Simulation summary

La$_2$Si$_2$O$_7$ glass, reaction La-O + CH3OH → La-OCH3 + H-O of one molecule with one La-O bond, at one 2.51 Å bond picked as typical, with the attacked La bonded to 7 O, and the leaving O to 1 Si and 2 La at angles of 97° and 136° to the bond; rev-vdW-DF2 on r2SCAN+rVV10 geometries (remark: the same calculation in r2SCAN+rVV10 missed its lab check on reaction energies; a learned potential made the glass; other bonds change too; the search is unsure in glasses with a metal; the molecule falls apart with no barrier); energy change on reaction, starting from the free gas and the gas-free glass (negative when favoured): 1.35 eV
reaction PtO(Cp)* → Pt(Cp)* + O* on Pt(111); rev-vdW-DF2 (remark: this method puts whole depositions too far uphill; an adsorbate's ring lies on the surface, and has nearly left its metal); reaction energy at infinite separation of the adsorbed species: -0.28 eV
AlH$_2$* → AlH* + H* step on a θ-CuAl$_2$(101) slab with mixed Al/Cu termination; r2SCAN+rVV10//rev-vdW-DF2 (remark: this method puts whole depositions too far uphill); reaction energy at infinite separation of the adsorbed species: -0.33 eV
reaction Ni(CH3CH(CH2)CH3)Cl* + H* → NiCl* + CH3CH(CH3)CH3* on Al-terminated NiAl(100); r2SCAN+rVV10//rev-vdW-DF2 (remark: this method puts whole depositions too far uphill); reaction energy at infinite separation of the adsorbed species: 0.52 eV
InGaZnO$_4$ glass, reaction Ga-O + HCl → Ga-Cl + H-O of one molecule with one Ga-O bond, at one 1.87 Å bond picked as typical, with the attacked Ga bonded to 5 O, and the leaving O to 1 Ga, 2 Zn and 1 In at angles of 103°, 106° and 131° to the bond; r2SCAN+rVV10 (remark: this method missed its lab check on reaction energies; a learned potential made the glass; other bonds change too; the search is unsure in glasses with a metal; the molecule falls apart with no barrier; the attacked bond doesn't fully break); energy change on reaction, starting from the free gas and the gas-free glass (negative when favoured): 1.49 eV
α-cristobalite SiO$_2$(101) terminated by 4.9 non-geminal single silanol groups per nm², reaction O-H* + O-ZrCl3* → (O)2ZrCl2* + HCl (later ligand exchange; following O-H* + ZrCl4 → O-ZrCl3* + HCl; the grafted Zr is bonded to one O and one OH of the surface), 1.63 nm² cell; HSE06-D3(BJ)//r2SCAN+rVV10 (remark: not checked against measurements); reaction energy to the separated products: 0.75 eV; reaction energy to the adsorbed products, before desorption: 0.55 eV; desorption energy of the gaseous product: 0.20 eV
reaction SiH$_3$N(C(CH$_3$)(NCH(CH$_3$)$_2$))(CH(CH$_3$)$_2$)* → SiH$_2$N(C(CH$_3$)(NCH(CH$_3$)$_2$))(CH(CH$_3$)$_2$)* + H* on Ni/Si-terminated NiSi(010) (axes b < a < c); RPBE//rev-vdW-DF2 (remark: not checked against measurements; a lower, chelated state may have been missed; may include a sideways shift of the top layer, which this method favours); reaction energy at infinite separation of the adsorbed species: -0.78 eV
CH$_4$* → CH$_3$* + H* on D0₂₃-ZrAl$_3$(110), Al-terminated; r2SCAN+rVV10//rev-vdW-DF2 (remark: not checked against measurements); reaction energy at infinite separation of the adsorbed species: 0.12 eV